DFT results

formula & symmetry & case & functional & remark & energy of formation [eV] \\
\hline
Pd12Zr3Mg & P4/mmm & neutral vacant Pd site (site 1 of 5), relative to the pure elements, supercell of 32 atoms & DFT (PBEsol) & - & 1.81 \\
SnVNb14 & P4/mmm & neutral vacant Nb site (site 2 of 5), relative to the pure elements, supercell of 32 atoms & r2SCAN meta-GGA & - & 2.30 \\
WZn2MgO6 & R3 & neutral vacant O site (4-fold site), relative to the pure elements, supercell of 40 atoms & HSE06 hybrid DFT & doubtful: it includes the strain energy of another functional's geometry & 4.79 \\
NbZr2Hf2S10 & P3m1 & neutral vacant S site (site 1 of 10), relative to the pure elements, supercell of 45 atoms & r²SCAN+D3(BJ) & - & 3.94 \\
NbTaO5 & C2 & neutral vacant Nb site, relative to the pure elements, supercell of 28 atoms & MACE-MPA-0 (machine-learned potential) & - & 12.28 \\
Mo3NbTi4C4 & R3m & neutral Mo antisite on the Ti site (site 1 of 2), relative to the pure elements, supercell of 24 atoms & r2SCAN meta-GGA & - & 1.16 \\
TaCl3Br & Immm & neutral Br vacancy, 30-atom cell, from the pure elements & MACE-MPA-0+D3(BJ) (machine-learned potential) & - & 3.46 \\
V7Ir & I4/mmm & neutral V-on-Ir antisite, 32-atom cell, V-rich & PET-OMat-S (machine-learned potential) & - & -0.17 \\